According to DFT (r2SCAN), a regular Si-Si bond with added Cl near the interface of nitrided SiO2 on Si(001) (1.2 Å into the Si from interface 1) (remark: one site in one model; shallow levels aren't counted) has a stable charge with the Fermi level at the VBM of Si of 1 e and a stable charge with the Fermi level at the CBM of Si of -1 e.